Calculated properties

With HSE06 on r2SCAN+rVV10 geometries, we obtain for wurtzite ZnO doped with 8.33% Ca on the cation sites ((0001) film, in-plane biaxial strain +1%, a single quasi-random Zn44Ca4O48 configuration, best (lowest) unconstrained path found for reversing P in 48 f.u.) (remark: not checked against measurements) a barrier height for polarization switching of 48.7 meV per formula unit.